Simulation summary

When the MoH2(EtCp)2/NH3 thermal ALD process for Mo on Mo(110) (doses: 10 Pa for 2 s then 100 Pa for 10 s, with 5 s purges) is calculated with a mean-field microkinetic model on optB88-vdW//rev-vdW-DF2 (worse than guessing on published processes) (remark: this model missed its lab check; the precursor already loosens a ligand as it lands; the model has no sink for the precursor's carbon, so any that stays limits growth; no growth of Mo, with solid MoN favoured; that may be false, as this functional puts deposition too far uphill; not yet steady), the net areal density of Mo atoms added per cycle at 100 °C is 0.00 atoms/nm².